The (110) surface plane of Cr1 N2 Ni1 (I-42d) (6.1-Å-thick slab) was studied in r2SCAN meta-GGA (remark: doubtful: it includes the strain energy of another functional's geometry), where its specific surface energy equals 1.89 J/m2.

The (11-20) surface plane of Bi1 Ga1 O3 (R-3) (10.3-Å-thick slab) was studied in DFT (PBEsol), where its specific surface energy equals 0.62 J/m2.

Within DFT (PBEsol), the (11-20) surface of In5N4P (R3m) (5.4 Å film) is found to have a specific surface energy of 1.09 J/m2.

Within HSE06 hybrid DFT, the (110) surface plane of Ag2 Cu1 (Fmmm) (7.6-Å-thick slab) (remark: doubtful: it includes the strain energy of another functional's geometry) is found to have a specific surface energy of 1.07 J/m2.

The (100) surface plane of Ge1 K2 Mg1 Se4 (I-42m) (11.9-Å-thick slab) was studied in HSE06 hybrid DFT, where its specific surface energy equals 0.20 J/m2.

The (110) surface of CoCu2Al4 (C2/m) (7.9 Å film) was studied in BEEF-vdW (remark: doubtful: it includes the strain energy of another functional's geometry), where its specific surface energy equals 1.23 J/m2.

Within DFT (PBEsol), the (110) surface of Ti3Au5 (P4/mmm) (7.2 Å film) is found to have a specific surface energy of 1.47 J/m2.

Within HSE06 hybrid DFT, the (110) surface plane of Rh1 Sr2 (Fm-3m) (10.2-Å-thick slab) (remark: doubtful: it includes the strain energy of another functional's geometry) is found to have a specific surface energy of 0.53 J/m2.